1. Ag2CdGeS3Se (space group Cm): DFT-HSE06 density 4.972 g/cm³, mean distance to the nearest neighbour 2.373 Å, lattice constant a 8.098 Å, lattice constant b 7.987 Å, lattice constant c 7.170 Å, β of the conventional cell 124.0 °
2. CGe5Sn2 (space group R3m): DFT-PBEsol density 5.925 g/cm³, mean distance to the nearest neighbour 2.342 Å, lattice constant a 3.514 Å, lattice constant c 48.16 Å, mean distance from the C site to its 4 nearest neighbours 2.147 Å
3. C2ScY3 (space group R-3m): DFT-r2SCAN density 4.258 g/cm³, mean distance to the nearest neighbour 2.405 Å, lattice constant a 7.092 Å, lattice constant c 18.03 Å, mean distance from Y to its 3 nearest neighbours 2.469 Å, mean distance from Sc to its 3 nearest neighbours 2.335 Å
4. Ti4NbS5Se5 (space group P3m1): r2SCAN+rVV10 density 4.500 g/cm³, mean distance to the nearest neighbour 2.481 Å, lattice constant a 3.463 Å, lattice constant c 29.82 Å, mean distance from the Nb site to its 6 nearest neighbours 2.544 Å